DFT results

Task: estimate the PBEsol ΔSCF on r²SCAN+rVV10 geometries result for a P atom (in C4H10O3P; bonded to 3 O and C) of reacted BuPO3H2 (split into C4H10O3P (on Si) and H (on O)) on dehydrated a-SiO₂ surface carrying free OH groups (1.4 per nm²) alongside strained, exposed Si atoms (surface concentration Γ = 0.69 nm⁻²) (remark: its lab check passed, but had no case like this; one small patch, and a learned potential made the glass; the surface is metastable, as it has a lower form; other products may be lower).
Answer: P 2p3/2 core-level binding energy (CLBE, from the surface's pre-adsorption vacuum level, aligned to one measured peak) 139.38 eV

Task: estimate the PBEsol ΔSCF on r²SCAN+rVV10 geometries result for a P atom (bonded to 3 O) of gaseous trimethoxyphosphine (P(OMe)3) (one molecule in free space).
Answer: EB(P 2p3/2) (E_vac = 0, calibrated to one experimental line) 138.11 eV and XPS chemical shift of P 2p3/2 vs. P bonded to 3 H in PH₃(g) 1.07 eV